DFT results

DFT (r2SCAN) predicts that ZrNiSb in P63mc has a phonon-limited resistivity at 300 K of 34.3 μΩ cm. GFN1-xTB (tight binding) gives InAl3P3Bi in P3m1 (at 4.5 GPa) a volume of 24.2 Å³/atom. DFT (LDA) gives GeZr2S3Se3 in P3m1 (-0.75% biaxial strain in the (10-10) plane) a volume of 21.1 Å³/atom. hybrid DFT (HSE06) predicts that PbSi3CGe3 in Pmm2 ((100) plane strained biaxially by +3.6%, remaining dimensions unchanged) (remark: without LO-TO splitting) has a highest zone-center phonon frequency of 693 cm-1. PET-OMat-S (machine-learned potential) gives Sc2Te in I4/mmm a shear modulus (Hill average) of 31.50 GPa, a Young's modulus (Hill average) of 81.82 GPa, an elastic constant C11 of 96.13 GPa, an elastic constant C12 of 54.36 GPa, an elastic constant C13 of 48.32 GPa and an elastic constant C33 of 117.5 GPa. DFT (r2SCAN) gives RuNiAgAl2 in I4mm (+0.75% biaxial strain in the (001) plane) a Drude plasma energy (mean over directions) of 4.933 eV, a Drude plasma energy (in the basal plane) of 5.113 eV, a Drude plasma energy (along c) of 4.551 eV, a resistivity times mean free path, ρλ (mean over directions) of 12.37 10⁻¹⁶ Ω m², a resistivity times mean free path, ρλ (in the basal plane) of 11.07 10⁻¹⁶ Ω m² and a resistivity times mean free path, ρλ (along c) of 16.15 10⁻¹⁶ Ω m². DFT (PBEsol) predicts that TaAu in P4/nmm (on the lattice of TaPt) (remark: without LO-TO splitting) has a highest zone-center phonon frequency of 161 cm-1. CAM-B3LYP predicts that CdHg2SnTe4 in I-4 (in the unit cell of CdHg2ZnTe4) has a theoretical smallest direct gap of 3.796 eV. PET-OMAD-S (machine-learned potential) predicts that Y2Pt3PdSi2 in P3m1 has an elastic constant C44 of 58.44 GPa, a Poisson's ratio (Hill average) of 0.330, a longitudinal speed of sound in a polycrystal of 4.381 km/s, a transverse speed of sound in a polycrystal of 2.205 km/s and an elastic Debye temperature of 282.2 K. DFT (LDA) gives RhCoP in P4/nmm a theoretical band gap of 0.00 eV. MACE-MPA-0 (machine-learned potential) gives TaNiSi in F-43m (pressurized to 15 GPa) (remark: without LO-TO splitting) a highest zone-center phonon frequency of 349 cm-1. BEEF-vdW gives Bi2Sc2AlN5 in R3m a formation energy of -0.47 eV/atom. hybrid DFT (HSE06) gives YNi4Si in Cmmm a formation energy of -0.59 eV/atom. hybrid DFT (HSE06) gives Na2MgZnAs2 in P-4m2 a theoretical band gap of 1.06 eV. TM predicts that Pt6Al2B in Fm-3m (on the lattice of Rh6Al2B) has a density of states within about 0.2 eV of the Fermi level of 0.412 states/eV per atom. DFT (PBEsol) gives Sc2ZnSi2 in P4/mbm a formation energy of -0.74 eV/atom. DFT (PBEsol) gives Y2Cu3Si in R-3m a density of states within about 0.2 eV of the Fermi level of 0.564 states/eV per atom, a shear modulus (Hill average) of 53.39 GPa, a Young's modulus (Hill average) of 136.9 GPa, an elastic constant C11 of 189.7 GPa, an elastic constant C12 of 68.18 GPa and an elastic constant C13 of 66.27 GPa. DFT (r2SCAN) gives Cs4K2Rb2SeS3 in Fmm2 a highest zone-centre vibration of the computed cell of 167.7 cm⁻¹ and an energy of mixing from Cs2KRbS2 and Cs2KRbSe2 in the P-4m2 structure of 1.631 meV/atom. hybrid DFT (HSE06) predicts that MgCd2S2Se in Imm2 (remark: without LO-TO splitting) has a highest zone-center phonon frequency of 334 cm-1. PBE0 gives KNaAg2C4N4 in P2/m (pressurized to 4 GPa) a theoretical smallest direct gap of 4.774 eV. OFR2 gives Hf2CuH2 in I4/mmm a formation energy of -0.36 eV/atom. AM05 predicts that RbHS in Cmcm has a static dielectric constant of 7.2. WC predicts that NaLiSeO4 in F-43m has a mean electron effective mass of 0.65 m_e. MACE-MPA-0 (machine-learned potential) predicts that AlB2-type VB2 in P6/mmm (under uniaxial strain of +1.5% in the [0001] direction) (remark: without LO-TO splitting) has a highest zone-center phonon frequency of 900 cm-1. DFT (r2SCAN) predicts that Sc3As2S in Immm (pressurized to 15 GPa) has a lowest optical phonon at the zone centre (negative if imaginary) of 121.5 cm⁻¹. HISS predicts that BaPt2As in I-42d (pressurized to 0.5 GPa) (remark: doubtful) has a density of states within about 0.2 eV of the Fermi level of 0.184 states/eV per atom. PET-OMat-S (machine-learned potential) predicts that ScAuO2 in R-3m has a bulk modulus of 127 GPa. DFT (r2SCAN) gives Li10N3Br in P-6m2 (-1% equibiaxial strain in (0001)) a theoretical band gap of 1.88 eV. SevenNet-0 (machine-learned potential) predicts that GdYO2F2 in C2/m has a bulk modulus of 119 GPa. As measured, Ga0.2In0.8As (alloy, F-43m) has a band gap of 0.51 eV (film, 300 K, direct, epitaxial single crystal on (100) GaAs, n = 1e17 to 1e18 cm-3, electroreflectance). HISS predicts that In4GaAs5 in Imm2 has a theoretical band gap of 0.80 eV. hybrid DFT (HSE06) gives Li2GeSe3 in Cc a theoretical smallest direct gap of 2.682 eV. hybrid DFT (HSE06) predicts that Sn4AsBr5 in C2/m has a theoretical band gap of 0.89 eV.